First-principles data

LaYTl2S4 in P2/m, neutral Tl-on-La antisite, 32-atom cell, from the pure elements; r²SCAN; formation enthalpy 6.11 eV